When a V₂Mn₅Co₂Al₃(011̄3) slab in P3̄m1, #164 is calculated with DFT-r2SCAN, the E_surf is 2.2 J/m^2.
We ran r2SCAN+rVV10 on a K₂HgZn₂SnTe₆(001) slab in C2/c, #15 and found that its E_surf is 0.2 J/m^2.
When a spinel MgRh₂O₄(111) slab is calculated with DFT-r2SCAN, the E_surf is 2.0 J/m^2.
When a NiCuAl₃Ge(011̄5) slab in R3m, #160 (nonmagnetic calculation) is calculated with DFT-r2SCAN, the E_surf is 1.4 J/m^2.
When the (111) surface of pyrite-type SnO2 in Pa-3 is calculated with r2SCAN+rVV10, the E_surf is 1.6 J/m^2.
We ran DFT-r2SCAN on the (001) surface of Y2TaIr2PtSb3 in I-4m2 (remark: may be polar) and found that its E_surf is 1.3 J/m^2.
When a Si₁₁As₄(110) slab in F4̄3m, #216 is calculated with DFT-r2SCAN, the E_surf is 1.3 J/m^2.
We ran r2SCAN+rVV10 on the (101) surface of Cs2SnBr2F2 in Pnma and found that its E_surf is 0.3 J/m^2.
When the (321) surface of AgCu3O2 in I4132 is calculated with r2SCAN+U (remark: may be polar), the E_surf is 0.9 J/m^2.
When a Cs₄Te₃S₃(010) slab in P1, #1 is calculated with DFT-r2SCAN, the E_surf is 0.2 J/m^2.
We ran r2SCAN+rVV10 on a SrBeI₄(100) slab in I4₁/amd, #141 and found that its E_surf is 0.2 J/m^2.
When the (10-11) surface of Sc3Os3Ge2B in P-6 is calculated with DFT-r2SCAN, the E_surf is 2.0 J/m^2.